crystal & symmetry & functional & spectral extent of optical hyperbolicity [eV] & mean imaginary part of the interband dielectric function from 800 to 2500 nm \\
\hline
La7 Pt5 & C2/m & r²SCAN & 0.00 & 41 \\
B4 Ta3 & Immm & r²SCAN & 0.00 & 34 \\
La6SbP3S2 & C2/m & r2SCAN+rVV10 & 0.00 & 1.7 \\
Sr2GaAl & P21/m & r²SCAN & 0.00 & 18 \\